Calculated properties

Calculations on monoclinic AgHgInTe3 (Cc, monoclinic) with TM (remark: doubtful: it includes the strain energy of another functional's geometry) yield an energy relative to the Cm order with 71% unlike pairs of -1.589 meV/atom.

With HSE06 hybrid DFT, we obtain for monoclinic AgCdInSe3 (Cc, monoclinic) an energy relative to the Cm order with 71% unlike pairs of -0.226 meV/atom.